DFT results

| Formula | System | Method | Remark | Enthalpy of mixing from the two-dimensional end members WMoTe4 and WMoS4 of the same structure type [meV per atom] |
|---|---|---|---|---|
| MoSTe3W | two-dimensional crystal | optB88-vdW | doubtful: it includes the strain energy of another functional's geometry | -14.37 |